The reaction MoH(C5H5)2* + H2 → MoH2(C5H5)* + CpH on a-HfO2 (6.7 OH/nm²) bearing O-MoH(C5H5)2* formed by O-H* + Cp2MoH2 → O-MoH(C5H5)2* + H2 (10 Pa gas pressure, 1.19 nm² cell) was studied in transition-state theory on HSE06-D3(BJ)//r2SCAN+rVV10 (remark: not checked against measurements; a lower path may exist; one patch of a glass that a learned potential made; the reference surface relaxed to a lower form; with estimated vibrations), where its log10 of the forward rate constant from the adsorbed state (s⁻¹) at 250 °C equals -4.6.
Within transition-state theory on rev-vdW-DF2//r2SCAN+rVV10, the reaction HfCl4 → HfCl3* + Cl* at a full inhibitor layer of (dimethylamino)dimethyl(3,3,3-trifluoropropyl)silane (bound by SiMe2(C2H4CF3)(NMe2) → SiC6H13NF3* + CH3*; 1.3 per nm²) on bare W(110) (1.48 nm² cell, gas at 10 Pa) (remark: not checked against measurements; the inhibitors move aside, over an unknown barrier; the product can fall back, so it assumes a further step that takes 1 s; with estimated vibrations) is found to have a log10(net TOF / s⁻¹) at 150 °C, without competing reactions of 0.2, a log10(net TOF / s⁻¹) at 250 °C, without competing reactions of 0.1 and a log10(net TOF / s⁻¹) at 350 °C, without competing reactions of -1.7.
Within rev-vdW-DF2//r2SCAN+rVV10, the reaction Ni(dmap)2 → C10H23N2NiO2* + H* (by C-H scission; Ni(dmap)2 = bis(1-dimethylamino-2-propoxo)nickel) on bare Ru(0001) slab (1.57 nm² of surface per supercell) (remark: r2SCAN+rVV10 missed its lab check on barriers; its electronic state is in doubt) is found to have a saddle-point energy relative to the isolated reactants of -2.32 eV.
The reaction Ru(EtCp)2 → C14H17Ru* + H* (by C-H scission; Ru(EtCp)2 = bis(ethylcyclopentadienyl)ruthenium) at a full inhibitor layer of (dimethylamino)trimethylsilane (bound by SiMe3(NMe2) → SiC5H14N* + ½ H2; 2.0 per nm²) on bare Cu(100) slab (10 Pa gas pressure, 1.01 nm² cell) was studied in transition-state theory on optB88-vdW//r2SCAN+rVV10 (remark: not checked against measurements; with estimated vibrations), where its log10 of the rate constant of the reverse reaction in s⁻¹ at 250 °C equals 8.7 and its log10 of the reactive sticking coefficient at 250 °C equals -15.9.
Within HSE06-D3(BJ)//r2SCAN+rVV10, the reaction O-H* + Ru(tmm)(CO)3 → O-Ru(CO)3(tmm·H)* (Ru(tmm)(CO)3 = tricarbonyl(trimethylenemethane)ruthenium) at a full inhibitor layer of phenylphosphonic acid (bound by PhPO3H2 + OH* → PC6H6O3* + H2O; 3.4 per nm²), less one molecule per cell, on amorphous SiO2 with 4.1 OH/nm² (1.45 nm² of surface per supercell) (remark: not checked against measurements; one patch of a glass that a learned potential made; the slab has a lower form) is found to have a saddle-point energy relative to the isolated reactants of 0.83 eV, an energy barrier with respect to the adsorbed state of 1.70 eV, an inhibitor-induced shift in transition-state energy (inhibited minus uninhibited surface, each at its best site) of 0.71 eV and an energy of the adsorbed products relative to the separated reactants of 0.04 eV.
The reaction O-H* + Mo(PhEt)2 → O-Mo(PhEt)(PhEt·H)* (Mo(PhEt)2 = bis(ethylbenzene)molybdenum) on amorphous MoO3 with 4.1 OH/nm² (model of the native oxide on Mo) (1.46 nm² of surface per supercell) was studied in optB88-vdW//r2SCAN+rVV10 (remark: not checked against measurements; one patch of a glass that a learned potential made; other bonds change too), where its energy of the adsorbed products relative to the separated reactants equals -1.74 eV.
Within transition-state theory on optB88-vdW//r2SCAN+rVV10, the reaction Ru(PhEt)(Et-chd) → Ru(PhEt)* + Et-chd (with further changes of bonds; Ru(PhEt)(Et-chd) = (1-ethyl-1,4-cyclohexadiene)(ethylbenzene)ruthenium) on TiN(111) with a full monolayer of O at the next-layer N lattice sites and 1/3 ML H bonded to O (10 Pa gas pressure, 0.93 nm² cell) (remark: r2SCAN+rVV10 missed its lab check on sticking probabilities; crowded by its periodic images; from a constrained structure, not a true saddle; other bonds change too; with estimated vibrations) is found to have a log10(net TOF / s⁻¹) at 150 °C, without competing reactions of -5.5, a log10(net TOF / s⁻¹) at 250 °C, without competing reactions of -2.8, a log10(net TOF / s⁻¹) at 350 °C, without competing reactions of -2.8 and a log10(net TOF / s⁻¹) at 450 °C, without competing reactions of -2.9.
(cyclopentadienyl)tris(dimethylamido)hafnium adsorbed on NH2- and H-passivated Si(100)-(2×1) with one of each on every dimer and the NH2 groups lined up on a single side of the row (1.18 nm² of surface per supercell) was studied in r2SCAN+rVV10 (remark: not checked against measurements), where its non-dissociative adsorption energy (negative if bound) equals -0.77 eV.